Calculated properties

Within transition-state theory on HSE06-D3(BJ)//r2SCAN+rVV10, the reaction AsH3(g) + H* → AsH2* + H2(g) (exchange with a surface group; the two bonds swap partners) at a surface Si atom on H-terminated Si(001)-(2×1) (in-plane supercell area 2.36 nm²) (remark: not checked against measurements) is found to have a log10 of the rate coefficient in s⁻¹ for crossing the barrier out of the adsorbed state at 800 °C of 2.7.

Within transition-state theory on r2SCAN+rVV10, the reaction O-H* + (O)2TaCl3* → (O)3TaCl2* + HCl (later ligand exchange; following O-H* + TaCl5 → O-TaCl4* + HCl and then O-H* + O-TaCl4* → (O)2TaCl3* + HCl; the grafted Ta is bonded to two O of the surface) on amorphous SiO2 with 4.1 OH per nm² (1.45 nm² cell) (remark: this method missed its lab check on barriers; may be largely strain; one patch of a glass that a learned potential made) is found to have a log10(k/s⁻¹) at 100 °C of -1.5, a log10(k/s⁻¹) at 200 °C of 1.4, a log10(k/s⁻¹) at 300 °C of 3.3 and a log10(k/s⁻¹) at 400 °C of 4.6.